Simulation summary

At the r²SCAN+rVV10 level, H2Se adsorbed on amorphous SiO2 with 4.1 OH per nm² (coverage 0.69 per nm², intact) (remark: this method missed its lab check; one small patch, and a learned potential made the glass; the surface is metastable, as it has a lower form) shows an Ead (negative values indicate attraction to the surface) of -0.50 eV.